{"formula": "a-Si2N2O", "case": "reaction Si-N + HF → Si-F + H-N of one molecule with one Si-N bond, averaged over 3 representative bonds", "xc": "PBE0-D3(BJ) on r2SCAN+rVV10 geometries", "remark": "barely checked against measurements; a learned potential made the glass; probably about 0.2 eV too low, to judge by coupled cluster on molecules; many such bonds gave no path; at some sites the attacked bond doesn't fully break", "energy of the activated complex relative to the free gas and the bare glass [eV]": 1.53, "barrier to reaction from the molecule's energetically most favourable state beside the bond [eV]": 1.86}
{"formula": "amorphous SiO2 with 4.1 OH per nm²", "case": "reaction O-H* + RuCpEt(CO)2 → O-RuEt(CO)2* + CpH (RuCpEt(CO)2 = dicarbonyl(cyclopentadienyl)(ethyl)ruthenium) at a full inhibitor layer of (dimethylamino)trimethylsilane (bound by SiMe3(NMe2) + H* → SiC3H9* + C2H7N; 2.8 per nm²), 1.45 nm² cell", "xc": "rev-vdW-DF2//r2SCAN+rVV10", "remark": "not checked against measurements; a higher saddle may lie on the way; an unconfirmed saddle; one patch of a glass that a learned potential made; the slab has a lower form", "apparent barrier (transition state vs. separated reactants) [eV]": 2.94, "activation barrier from the adsorbed state [eV]": 3.43, "change in transition-state energy due to the inhibitor (inhibited − uninhibited, most favorable site on each) [eV]": 2.51}
{"formula": "amorphous HfO2 with 6.7 OH per 100 Å² of surface", "case": "reaction Hf(NMe2)4 → HfC8H24N4(H)* (in which the surface's O-H bond parts, with what it took from the surface in brackets; Hf(NMe2)4 = tetrakis(dimethylamido)hafnium) at a full inhibitor layer of ethanol (bound by EtOH + OH* → C2H5O* + H2O; 5.9 per nm²), less one molecule per cell,, 1.19 nm² supercell", "xc": "optB88-vdW//r2SCAN+rVV10", "remark": "not checked against measurements; one patch of a glass that a learned potential made", "apparent barrier (transition state vs. separated reactants) [eV]": -0.40, "activation barrier from the adsorbed state [eV]": 0.70, "change in transition-state energy due to the inhibitor (inhibited − uninhibited, most favorable site on each) [eV]": 1.88}
{"formula": "bare Ru(0001)", "case": "reaction [C2H3O2]* + Ru(cymene)(chd) → [C2H3O2]Ru(cymene)* + chd (Ru(cymene)(chd) = (1,3-cyclohexadiene)(p-cymene)ruthenium) at a full inhibitor layer of acetic acid (bound by AcOH → C2H3O2* + ½ H2; 7.6 per nm²), less one molecule per cell,, 1.57 nm² cell", "xc": "rev-vdW-DF2//r2SCAN+rVV10", "remark": "not checked against measurements; a spectator ligand has slipped on or left its metal; an unconfirmed saddle", "apparent barrier (transition state vs. separated reactants) [eV]": 2.36, "activation barrier from the adsorbed state [eV]": 2.84}
{"formula": "clean W(110) surface", "case": "reaction Hf(NEtMe)4 → C12H31HfN4* + H* (by C-H scission; Hf(NEtMe)4 = tetrakis(ethylmethylamido)hafnium) at a full inhibitor layer of acetic acid (bound by AcOH → C2H3O2* + ½ H2; 7.4 per nm²), 1.48 nm² supercell", "xc": "rev-vdW-DF2//r2SCAN+rVV10", "remark": "not checked against measurements; from a constrained structure, not a true saddle; the inhibitors move aside, over an unknown barrier", "apparent barrier (transition state vs. separated reactants) [eV]": 3.46, "activation barrier from the adsorbed state [eV]": 4.03, "change in transition-state energy due to the inhibitor (inhibited − uninhibited, most favorable site on each) [eV]": 6.28}
{"formula": "bare amorphous Al2O3 substrate", "case": "reaction O-[C4H12NSi]* + MoO2Cl2 → O-MoOCl2(O[C4H12NSi])* at a full inhibitor layer of (dimethylamino)trimethylsilane (bound by SiMe3(NMe2) → SiC4H12N* + CH3*; 0.9 per nm²), 1.11 nm² supercell", "xc": "rev-vdW-DF2//r2SCAN+rVV10", "remark": "not checked against measurements; an unconfirmed saddle; one patch of a glass that a learned potential made", "apparent barrier (transition state vs. separated reactants) [eV]": 1.14, "activation barrier from the adsorbed state [eV]": 2.66}
{"formula": "amorphous TiO2 with 4.1 OH per 100 Å² of surface", "case": "reaction [C5H7O2]* + MoCl5 → Cl* + [C5H7O2]MoCl4* at a full inhibitor layer of acetylacetone (enol) (bound by Hacac + OH* → C5H7O2* + H2O; 2.0 per nm²), 1.46 nm² supercell", "xc": "optB88-vdW//r2SCAN+rVV10", "remark": "not checked against measurements; from a constrained structure, not a true saddle; one patch of a glass that a learned potential made; the constraint may raise the top", "apparent barrier (transition state vs. separated reactants) [eV]": -0.71, "activation barrier from the adsorbed state [eV]": 0.38}
{"formula": "bare Cu(111)", "case": "reaction MoCl5 → MoCl4* + Cl* at a full inhibitor layer of butanethiol (bound by BuSH → C4H9S* + ½ H2; 6.1 per nm²), less one molecule per cell,, 1.48 nm² cell", "xc": "rev-vdW-DF2//r2SCAN+rVV10", "remark": "not checked against measurements; includes a rearrangement of the surface; the inhibitors move aside, over an unknown barrier; the top may be a constrained point on the way into the layer", "apparent barrier (transition state vs. separated reactants) [eV]": -0.64, "change in transition-state energy due to the inhibitor (inhibited − uninhibited, most favorable site on each) [eV]": 1.75}